Formula & Case & Functional & Remark & Lower bound of log10 of the TiN(100)-to-Si$_{3}$N$_{4}$ uptake-rate ratio at 150 °C & Lower bound of log10 of the TiN(100)-to-Si$_{3}$N$_{4}$ uptake-rate ratio at 250 °C & Lower bound of log10 of the TiN(100)-to-Si$_{3}$N$_{4}$ uptake-rate ratio at 350 °C & Upper limit of lg(R_TiN(100)/R_Si$_{3}$N$_{4}$) at T = 150 °C & Upper limit of lg(R_TiN(100)/R_Si$_{3}$N$_{4}$) at T = 250 °C & Upper limit of lg(R_TiN(100)/R_Si$_{3}$N$_{4}$) at T = 350 °C \\
\hline
pristine TiN(100) compared to amorphous Si$_{3}$N$_{4}$ bearing NH$_{2}$ (4.3 nm⁻²) and NH (4.3 nm⁻²) & initial uptake of (1-ethyl-1,4-cyclohexadiene)(ethylbenzene)ruthenium after the inhibitor pyridine (100 Pa; a full layer wherever it stays), precursor at 10 Pa & transition-state theory on optB88-vdW//r2SCAN+rVV10 (no better than guessing on published processes) & r2SCAN+rVV10 missed its lab check on sticking probabilities; first steps on ideal surfaces, not a film's selectivity; one patch of a glass that a learned potential made; the limits are for a further step that takes 1 s or no time; the slab has a lower form; this approach missed its lab check on selectivity; uptake on Si3N4 is rough; uptake on TiN(100) may be too low & -58.1 & -46.7 & -39.0 & -51.5 & -42.9 & -36.9 \\